DFT results

According to r²SCAN+rVV10 shifted to the HSE06 gap, K$_2$CaI$_2$Br$_2$ (Immm) has a n$_∞$ of 1.79, a high-frequency dielectric constant ε$_∞$ of 3.21, a n(589 nm) of 1.83, an optical anisotropy Δn in the long-wavelength limit of 0.050, an optical birefringence at 589 nm of 0.058 and an Abbe number of 28. According to DFT-r2SCAN, PrPtGa (Pnma) has an Im ε$_{inter}$ at ħω = 3 eV of 9.4 and an Im ε$_{inter}$ at ħω = 5 eV of 8.5. At the DFT-r2SCAN level, Pu$_2$Al$_3$Ge (R-3m) shows an average Bader charge of Pu of 0.85 e, an average Bader charge of Al of 0.00 e and an average Bader charge of Ge of -1.70 e. At the r²SCAN+rVV10 level, ordered HgTe$_{0.8}$Se$_{0.2}$ (R3m) shows an EFG tensor eigenvalue V$_{zz}$ for Se of -5.95 ×10²¹ V/m² and a selenium electric field gradient (EFG) asymmetry parameter of 0.00. At the DFT-HSE06 level, Li2PuAu2Sb2 (R-3m) shows a theoretical band gap E$_g$ of 0.00 eV. At the DFT-r2SCAN level, CeU3Np2S6 (C2/m) shows a volume of 22.4 Å³ per atom. At the DFT-r2SCAN level, Sc$_2$Au$_4$Zn$_3$ (C2/m) shows a CIE 1976 lightness of 80, a redness (a*) of 1, a b* (CIELAB color) of 9 and a chroma (C*$_{ab}$) of 9. At the r²SCAN+rVV10 level, NbN$_2$F$_5$ (Imm2) shows an elastic stiffness C11 of 16.2 GPa, an elastic stiffness C12 of 1.8 GPa, an elastic stiffness C13 of 9.3 GPa, an elastic stiffness C22 of 20.0 GPa, an elastic stiffness C23 of 7.5 GPa and an elastic stiffness C33 of 52.9 GPa. At the r²SCAN+U+rVV10 level, Rb$_2$KTiBr$_6$ (Pmmn) shows a magnetic moment on the titanium atom of 0.88 μB. According to DFT-r2SCAN, BaAu$_6$Ge$_3$ (R3) has an Au–Ge nearest-neighbor distance of 2.47 Å and a Ba–Ge nearest-neighbor distance of 3.18 Å. According to DFT-r2SCAN, BiScO$_4$ (Cmmm) has a band gap E$_g$ neglecting spin-orbit coupling (r2SCAN) of 0.74 eV. At the DFT-r2SCAN level, Fe6Pd12Au (R-3) shows a magnetic moment on the iron atom of 3.39 μB.